Computed values

ωB97M(2)//PBE0-D3(BJ) gives the gas-phase reaction AuMe(OH2) → AuMe + H2O (remark: this method missed its lab check) a bond dissociation enthalpy at 298 K of 72.2 kJ mol⁻¹.
ωB97M(2)//PBE0-D3(BJ) predicts that the gas-phase reaction Ga(tBu)3 → Ga(tBu)2 + tBu (remark: not checked against measurements) has a bond dissociation enthalpy at 298 K of 258.7 kJ mol⁻¹.